Computed values

According to GGA-PBEsol, the band of the Ge-N stretch of NH2 bonded to Ge (mixed with the wag of NH2 bonded to Ge; one mode per cell) at the reacting site after the step NH3(g) → NH2* + H* (at the two atoms of one dimer (bare Ge and bare Ge)) on Si(001)-(2×1):H surface (termination intact outside the sites involved) (2.4 nm² cell) (remark: the product may have lower forms) has a mean bond distance of the stretching bonds of 1.859 Å.